trigonal W3S2Se4 in P3m1, no. 156, +1% [11-20] uniaxial strain | HSE06+D3 | average Poisson strain -0.151 %
tetragonal KTl2TaSe4 in I-42m, no. 121, at the lattice parameters of RbTl2TaSe4 | r2SCAN | elastic stiffness constant C13 6.71 GPa | elastic stiffness constant C33 23.16 GPa | elastic stiffness constant C44 2.30 GPa | ν_VRH 0.367 | speed of sound (longitudinal, polycrystalline) 1.972 km s⁻¹ | S-wave velocity of the polycrystalline material 0.905 km s⁻¹
Sn4AtI7 in Cm, on the lattice of Pb4AtI7 | r2SCAN | average electron effective mass 0.34 m0
rhombohedral GaAl6Sb4As3 in R3m, no. 160, under biaxial strain of +1.5% in the (0001) plane | r2SCAN | total energy per atom referenced to zero strain 4.955 meV atom⁻¹ | average in-plane normal stress (+ tensile, − compressive) 1.968 GPa
rhombohedral CdInSbTe in R3m, no. 160 | PBEsol | polycrystalline shear modulus in the Voigt-Reuss-Hill approximation 17.56 GPa | VRH-averaged elastic modulus E 46.22 GPa | elastic stiffness constant C11 69.28 GPa | elastic stiffness constant C12 29.87 GPa | elastic stiffness constant C13 26.05 GPa | elastic stiffness constant C33 74.16 GPa
hexagonal Zr2S in P63/mmc, no. 194, at 7.5 GPa | PET-MAD-S 1.6 (machine-learned potential) | average volume per atom 19 Å³/atom
orthorhombic Cd6MgZnS6Se2 in Fmm2, no. 42, ε_biax = +3.6% in the (010) plane, all other strains zero | PBEsol | average electron effective mass 0.11 m0
hexagonal CaZnPH in P63mc, no. 186 | PBEsol | average volume per atom 16 Å³/atom